formula & theory & remark & result \\
\hline
Zr$_{2}$Ni/diamond(001) & r2SCAN with HSE06 band edges & this method failed its lab check & electron Schottky barrier 3.77 eV; hole Schottky barrier 1.52 eV \\
Pd$_{5}$B$_{2}$/O-terminated diamond(110) & r2SCAN with HSE06 band edges & this method failed its lab check & electron Schottky barrier 2.98 eV; hole Schottky barrier 2.31 eV \\
I41md NbP(103) on Fd-3m C(100) & r2SCAN+rVV10 & - & shortest interfacial contact distance 1.84 Å; interfacial dipole -0.66 eV \\
crystalline Ru$_{3}$Pt/amorphous HfSiO$_{4}$ stack, with 7 interfacial O atoms per nm² & r2SCAN with HSE06 band edges & a learned potential made the glass; doubtful & hole Schottky barrier 2.921 eV \\
cubic CaO(100) grown on monoclinic Y$_{2}$GeO$_{5}$(10-1) & r2SCAN+rVV10 with HSE06 band edges & - & VBM of the film relative to the substrate 1.59 eV; CBM of the film relative to the substrate 1.04 eV \\
hexagonal InGaO$_{3}$(0001)/rhombohedral Th$_{3}$N$_{4}$(0001) stack & r2SCAN+rVV10 & - & work of separation W$_{sep}$ 1.46 J/m²; shortest interfacial contact distance 1.87 Å; interfacial dipole -0.26 eV \\
C2/m As2Te3(001) on P42/mnm ZnF2(100) & r2SCAN+rVV10 with HSE06 band edges & - & VBM of the film relative to the substrate 5.21 eV; CBM of the film relative to the substrate -0.28 eV \\
AuPb$_{2}$/ZnO(0001) & r²SCAN & - & energy per unit interface area 0.95 J/m² \\
cubic ScSe(100)/tetragonal HfH$_{2}$(101) stack & r2SCAN+rVV10 & - & work of separation W$_{sep}$ 1.11 J/m²; shortest interfacial contact distance 2.25 Å; contact potential difference V$_{CPD}$ -0.74 eV \\
fcc copper(111)/cubic thallium hexachloroplatinate (111) stack & r2SCAN+rVV10 with HSE06 band edges & this method failed a lab check: a barrier's change between two metals on one substrate & electron Schottky barrier 0.68 eV; hole Schottky barrier 1.88 eV \\
amorphous AlPO$_{4}$/GaN interface & dielectric-dependent PBE0 & a learned potential made the glass & calculated E$_{g}$ (insulator) 9.065 eV \\
interface between Ir(111) and NbO(110) (niobium monoxide structure) & r2SCAN+rVV10 & - & equilibrium interface separation d$_{eq}$ 2.00 Å \\